Relaxed structures from a DFT study of the reaction CoCp(CO)2* → Co(cyclo[CCHCHCHCH])(CO)2* + H* on Si-terminated CoSi2(111) precovered with 2.0 (Cp) per nm²

They can include metastable forms and reference structures, such as a clean host or a free molecule. Learned potentials proposed many of the starting structures, and made any amorphous part.

A slab (C15Co48H15Si96), relaxed in rev-vdW-DF2 with the first 72 atoms held:
174
Lattice="13.1029 0 0 -6.5515 11.3475 0 0 0 30" pbc="T T F"
Si 4.368 0 6
Si 10.919 0 6
Si 1.092 1.891 6
Si 7.643 1.891 6
Si -2.184 3.783 6
Si 4.368 3.783 6
Si 1.092 5.674 6
Si 7.643 5.674 6
Si -2.184 7.565 6
Si 4.368 7.565 6
Si -5.46 9.456 6
Si 1.092 9.456 6
Co 2.184 0 6.772
Co 8.735 0 6.772
Co -1.092 1.891 6.772
Co 5.46 1.891 6.772
Co 2.184 3.783 6.772
Co 8.735 3.783 6.772
Co -1.092 5.674 6.772
Co 5.459 5.674 6.772
Co -4.368 7.565 6.772
Co 2.184 7.565 6.772
Co -1.092 9.456 6.772
Co 5.459 9.456 6.772
Si 0 0 7.544
Si 6.551 0 7.544
Si 3.276 1.891 7.544
Si 9.827 1.891 7.544
Si 0 3.783 7.544
Si 6.551 3.783 7.544
Si -3.276 5.674 7.544
Si 3.276 5.674 7.544
Si 0 7.565 7.544
Si 6.551 7.565 7.544
Si -3.276 9.456 7.544
Si 3.276 9.456 7.544
Si 2.184 0 9.088
Si 8.735 0 9.088
Si -1.092 1.891 9.088
Si 5.46 1.891 9.088
Si 2.184 3.783 9.088
Si 8.735 3.783 9.088
Si -1.092 5.674 9.088
Si 5.459 5.674 9.088
Si -4.368 7.565 9.088
Si 2.184 7.565 9.088
Si -1.092 9.456 9.088
Si 5.459 9.456 9.088
Co 0 0 9.861
Co 6.551 0 9.861
Co 3.276 1.891 9.861
Co 9.827 1.891 9.861
Co 0 3.783 9.861
Co 6.551 3.783 9.861
Co -3.276 5.674 9.861
Co 3.276 5.674 9.861
Co 0 7.565 9.861
Co 6.551 7.565 9.861
Co -3.276 9.456 9.861
Co 3.276 9.456 9.861
Si 4.368 0 10.633
Si 10.919 0 10.633
Si 1.092 1.891 10.633
Si 7.643 1.891 10.633
Si -2.184 3.783 10.633
Si 4.368 3.783 10.633
Si 1.092 5.674 10.633
Si 7.643 5.674 10.633
Si -2.184 7.565 10.633
Si 4.368 7.565 10.633
Si -5.46 9.456 10.633
Si 1.092 9.456 10.633
Si 6.535 0.019 12.171
Si 3.28 1.893 12.184
Si 9.809 1.891 12.188
Si 0.005 3.783 12.18
Si 6.548 3.784 12.176
Si -3.278 5.682 12.167
Si 3.286 5.664 12.173
Si -0.017 7.567 12.188
Si 6.561 7.563 12.184
Si -3.276 9.457 12.178
Si 3.279 9.461 12.179
Si -6.545 11.335 12.184
Co 10.924 0.002 12.931
Co 1.089 1.887 12.924
Co -2.177 3.784 12.925
Co 1.096 5.675 12.933
Co 4.375 7.57 12.933
Co 1.089 9.472 12.911
Co 4.364 0.006 12.964
Co 7.625 1.892 12.982
Co 4.37 3.778 12.971
Co 7.652 5.675 12.957
Co -2.196 7.563 12.983
Co -5.457 9.451 12.959
Si 2.182 7.568 13.647
Si 8.735 0.003 13.685
Si 12.009 1.889 13.699
Si 2.183 3.782 13.698
Si 8.741 3.785 13.661
Si -1.091 5.672 13.679
Si 5.462 5.672 13.687
Si -4.371 7.569 13.744
Si -1.089 9.464 13.67
Si 5.461 9.457 13.714
Si -4.365 11.346 13.709
Si 5.451 1.899 13.76
Si 1.063 1.888 15.219
Si -2.166 3.771 15.232
Si 4.336 7.558 15.247
Si 1.101 9.465 15.217
Si 4.37 11.345 15.242
Si 4.381 0.043 15.294
Si 7.574 1.899 15.33
Si 4.363 3.794 15.323
Si 1.106 5.673 15.264
Si 7.664 5.709 15.282
Si -2.249 7.581 15.333
Si -5.452 9.465 15.281
Co 8.754 3.794 15.92
Co 2.17 7.582 15.913
Co -1.075 9.48 15.933
Co 2.17 0.002 16.005
Co 12.004 1.883 16.014
Co 2.163 3.779 15.983
Co -1.092 5.673 15.955
Co 5.452 5.676 15.959
Co 5.451 9.462 16.023
Co 2.188 11.346 15.967
Co 8.671 7.6 16.137
Co 5.394 1.92 16.156
Si 9.815 1.906 16.623
Si -0.014 3.78 16.649
Si 0.001 7.583 16.601
Si 6.471 7.556 16.617
Si -0.007 0.009 16.691
Si 3.179 1.899 16.655
Si -3.253 5.634 16.727
Si 3.258 9.447 16.661
Si 0.035 11.307 16.748
Si 6.602 3.848 16.763
Si 3.243 5.708 16.795
Si -3.224 9.518 16.77
C 5.431 1.999 18.246
C -4.403 7.637 18.234
C -3.602 6.372 18.544
C 6.224 0.73 18.557
C 6.337 3.184 18.603
C -3.508 8.828 18.596
H 4.46 2.038 18.765
C 3.201 5.764 18.786
H 7.728 7.67 18.752
H 3.723 4.827 19.04
H 1.05 5.086 19.094
H 8.955 5.595 19.102
H 4.871 7.282 19.098
H -0.882 11.302 19.11
C 7.479 1.21 19.176
C 7.545 2.563 19.193
H 5.876 3.983 19.204
C 1.793 5.869 19.236
C -2.347 6.862 19.16
C 3.823 7.027 19.245
C -2.295 8.215 19.183
H -3.986 9.621 19.192
H 8.271 0.539 19.515
H -1.55 6.195 19.494
H -1.447 8.801 19.546
H 8.395 3.139 19.562
C 1.603 7.096 19.807
C 2.86 7.814 19.811
H 0.663 7.478 20.203
H 3.008 8.822 20.2
